the gas-phase electron-impact dissociative ionization e + IrO2Cl2 → IrO2Cl⁺ + Cl + 2e was studied in B2GP-PLYP-D3(BJ)//ωB97X-D3(BJ) (remark: not checked against measurements; spin-contaminated), where its thermochemical threshold energy at 0 K equals 11.74 eV.
Within CCSD(T)//ωB97X-D3(BJ), the reaction Hf(SiH3)4(g) + e⁻ → Hf(SiH3)3(g) + SiH3⁻(g) (remark: not checked against measurements) is found to have a thermochemical threshold energy at 0 K of 1.25 eV.
the ionizing collision of an electron with a free MoO(NH2)2 molecule producing Mo(NH2)2 + O⁺ + 2e was studied in r²SCAN-D4//ωB97X-D3(BJ) (remark: not checked against measurements; a ground state's spin is unsure), where its thermochemical threshold energy at 0 K equals 20.25 eV.
Within PBE0-D3(BJ)//ωB97X-D3(BJ), the gas-phase ion-pair formation e⁻ + BMe2(OtBu) → BMe2⁺ + OtBu⁻ + e⁻ (remark: not checked against measurements) is found to have a thermochemical threshold energy at 0 K of 9.96 eV.
Within B2GP-PLYP-D3(BJ)//ωB97X-D3(BJ), dissociative electron attachment to gas-phase SiBrI yielding Br⁻ and SiI (remark: not checked against measurements) is found to have a thermochemical threshold energy at 0 K of 0.34 eV.
the gas-phase ion-pair formation e⁻ + In(tBu)3 → In(tBu)2⁻ + tBu⁺ + e⁻ was studied in PBE0-D3(BJ)//ωB97X-D3(BJ) (remark: not checked against measurements), where its thermochemical threshold energy at 0 K equals 7.30 eV.
Within B2GP-PLYP-D3(BJ)//ωB97X-D3(BJ), the gas-phase dissociative electron attachment e⁻ + PbS → Pb⁻ + S (remark: not checked against measurements) is found to have a thermochemical threshold energy at 0 K of 3.44 eV.
the gas-phase dissociative electron attachment e⁻ + CH2FCF2 → C2HF3⁻ + H (parent molecule: 1,1,2-trifluoroethyl radical) was studied in CCSD(T)//ωB97X-D3(BJ) (remark: not checked against measurements), where its thermochemical threshold energy at 0 K equals 2.46 eV.